tetragonal Ti-Rh-Pt-Zn compound TiRhPtZn (space group I-4m2) by DFT-PBEsol => mean density of states in a window of roughly ±0.4 eV centred on EF 0.363 states/eV per atom, VRH shear modulus G 87.25 GPa, Hill Young's modulus EH 230.8 GPa, elastic stiffness constant C11 286.1 GPa, elastic stiffness constant C12 179.1 GPa, elastic stiffness constant C13 183.1 GPa